Simulation summary

| Crystal | Symmetry | System | Method | Remark | Result |
|---|---|---|---|---|---|
| NbN | P-6m2 | Li on Nb's site | RPBE on r2SCAN geometries | not checked against measurements | heat of solution of lithium (references: bulk Li and bulk Nb) 1.98 eV |
| added Mo atom in a-MgAl₂O₄ | - | charge +2, Fermi level at the gap centre, ⟨lowest-energy site⟩ averaged over the simulation cells | r2SCAN+rVV10 on r2SCAN geometries | not checked against measurements; a learned potential made the glass | solution energy relative to bulk Mo 3.16 eV; E_sol (ref. free Mo atom) -2.83 eV |